First-principles data

Nb adatom on free-standing graphene with a F-passivated six-atom pore (one ring missing), one F on each of the 6 rim atoms
functional: r2SCAN+rVV10
remark: not checked against measurements; a trap on the path costs more to leave
cross-layer diffusion barrier starting at the landing site: 0.52 eV